{"compound": "barium gallium hydride (BaGaH)", "space_group": "R-3m", "method": "r2SCAN", "formation energy [eV/atom]": -0.57}
{"compound": "AlCLuO", "space_group": "P63mc", "method": "r2SCAN", "formation energy [eV/atom]": -1.88}